Formula & Space group & Case & Theory & Remark & Result & experimental value \\
\hline
Zr$_3$Se$_5$ & P$\bar{1}$, no. 2 & spin-paired calculation & r²SCAN+rVV10 & - & average volume per atom 24.3 Å^3/atom & - \\
PrCoO$_3$ (praseodymium cobaltite) & R$\bar{3}$c, no. 167 & - & r²SCAN+U & 4f levels left out & calculated bandgap energy 1.69 eV & - \\
(2 1 0)-oriented Cs$_4$VS$_4$ surface & P4$_2$/nmc, no. 137 & - & r²SCAN+rVV10 & - & surface energy per unit area 0.25 J m-2 & - \\
α-copper niobate & - & - & DFT-r2SCAN & - & mass per unit volume 5.58 g/cc; atomisation energy per atom 6.17 eV/atom & CuNb2O6 (phase not stated): density = 5.6 g/cm³ \\
InAl$_3$O$_6$ & C2/c, no. 15 & - & r²SCAN+rVV10 & - & ΔH$_f$ -2.96 eV/atom & - \\
NiPd2Zn & I4/mmm & double counting: fixed, kelvin: 600 & PBEsol+DMFT at 600 K with a fixed double counting, paramagnetic & - & paramagnetic DMFT band gap 0.0 eV; correlation-induced mass enhancement calculated with DMFT 2.10; electronic specific heat coefficient γ per formula unit from dynamical mean-field theory 17.3 mJ/(mol K²); largest long-time local moment (z component, paramagnetic DMFT) 0.60 μB; largest instantaneous local magnetic moment along one axis from DMFT 1.01 μB & - \\
CaTc(BO$_3$)$_2$ & R$\bar{3}$, no. 148 & - & DFT-r2SCAN & - & ΔH$_f$ -2.54 eV/atom & - \\
VSbO$_4$ (vanadium antimonate) & I4$_1$md, no. 109 & - & r²SCAN+U & - & B$_0$ 217 GPa & - \\
Al$_2$O$_2$(CO$_3$) & P2$_1$, no. 4 & - & r²SCAN+rVV10 & - & mass per unit volume 2.71 g/cc; E$_{compound}$ − E$_{competing}$ phases 101 meV atom⁻¹; atomisation energy per atom 6.20 eV/atom & - \\
Mn$_3$PdF$_8$ & R$\bar{3}$, no. 148 & - & r²SCAN+U & - & mass per unit volume 4.82 g/cc; E$_{compound}$ − E$_{competing}$ phases 24 meV atom⁻¹ & - \\
NaCl-type hafnium carbide & - & - & DFT-r2SCAN & - & B$_0$ 246 GPa & bulk modulus = 241 GPa (298 K) \\
Ag$_2$InAlTe$_4$ & I$\bar{4}$, no. 82 & light: sun, lifetime: 1, gap: HSE06, bands: semilocal & a photovoltaic cell's simulation (drift-diffusion, with HSE06's gap and AMSET on r²SCAN's bands) & - & photovoltaic efficiency η in sunlight 17.8 %; open-circuit voltage (V$_{OC}$) in sunlight 0.72 V; short-circuit current density J$_{sc}$ normalized to solar irradiance 321 mA/W; fill factor under solar illumination 77 % & - \\
Ga4O3 & P212121 & - & DFT-r2SCAN & - & average volume per atom 15.4 Å^3/atom & - \\
Th$_2$IrTe & P6$_3$/mmc, no. 194 & - & r²SCAN+rVV10 & - & shear elastic modulus 24.8 GPa; Young's modulus 68.2 GPa & - \\
NaFeO$_2$ (sodium ferrite) & P31c, no. 159 & - & DFT-r2SCAN & - & B$_0$ 41 GPa & - \\
MgFeCu2 & Cm & - & DFT-r2SCAN & the magnetic order is undecided & maximum magnetic moment on an individual atom 2.88 μB; saturation magnetization 0.57 T; abs((N_↑ − N_↓)/(N_↑ + N_↓)) at E$_F$ 24 %; E(lowest non-FM order) − E(FM) 0.0 meV per magnetic atom & - \\
MgCoNi & Imma, no. 74 & - & DFT-r2SCAN & - & shear elastic modulus 63 GPa; Young's modulus 162 GPa & - \\
Be$_4$SiP$_4$ & P6$_3$mc, no. 186 & - & DFT-r2SCAN & - & mass per unit volume 2.36 g/cc; E$_{compound}$ − E$_{competing}$ phases 124 meV atom⁻¹; atomisation energy per atom 3.97 eV/atom & - \\
Cu2Ga5O2N & R-3m & - & DFT-r2SCAN & - & ΔH$_f$ -0.64 eV/atom & - \\
Sc6Si & C2/m & - & DFT-r2SCAN & - & average volume per atom 23.2 Å^3/atom & - \\
AlHfVO6 & Pc & - & DFT-r2SCAN & - & magnetic moment per atom 0.00 μ_B/atom & - \\
Y2PtZrO6 & Cm & - & DFT-r2SCAN & - & shear elastic modulus 64 GPa; Young's modulus 171 GPa & - \\
Nb$_4$Ge$_3$ & C2/c, no. 15 & - & DFT-r2SCAN & - & average volume per atom 16.7 Å^3/atom & - \\
Ag$_5$AlS$_4$ & P2$_1$, no. 4 & - & r²SCAN+rVV10 & - & ΔH$_f$ -0.40 eV/atom & - \\
Gd$_3$CuO$_6$ & P$\bar{1}$, no. 2 & - & r²SCAN+U & - & saturation magnetization 0.00 T; E(lowest non-FM order) − E(FM) -3 meV per magnetic atom & - \\
V$_4$SiO$_9$ & Pc, no. 7 & - & r²SCAN+U & - & maximum altermagnetic splitting ΔE$_{max}$ 0.03 eV; average AM spin splitting 0.004 eV; energy of the lowest non-altermagnetic order relative to the lowest altermagnetic order 0.0 meV per magnetic atom & - \\
TiRu$_2$ & P$\bar{3}$m1, no. 164 & - & DFT-r2SCAN & - & mass per unit volume 9.71 g/cc; E$_{compound}$ − E$_{competing}$ phases 380 meV atom⁻¹; atomisation energy per atom 5.94 eV/atom; density of states at the Fermi level 1.19 per eV per atom & - \\
MnRhSi & Pnma, no. 62 & - & DFT-r2SCAN & - & magnetic moment per atom 1.28 μ_B/atom & - \\
Mn$_3$Zn$_2$Ge$_5$ & Amm2, no. 38 & - & DFT-r2SCAN & - & magnetic moment per atom 0.00 μ_B/atom & - \\
KScO$_2$ & I$\bar{4}$2d, no. 122 & - & DFT-r2SCAN & - & calculated bandgap energy 4.38 eV & - \\
Pr$_2$B$_4$O$_8$ICl & P1, no. 1 & - & r²SCAN+rVV10 & - & B$_0$ 78 GPa & - \\
Mn$_3$Fe & Immm, no. 71 & - & DFT-r2SCAN & - & B$_0$ 90 GPa & - \\